Calculated properties

[QSGW] MgZrN₂ in R-3m (remark: doubtful: the step to a band edge, which was taken from another method's bands, may not hold here): computed VBM–CBM gap = 2.40 eV